* K2P7I11 (P1, triclinic): r2SCAN+rVV10 ρ 3.59 g cm⁻³, E_compound − E_competing phases 60 meV per atom, energy of cohesion 2.46 eV/atom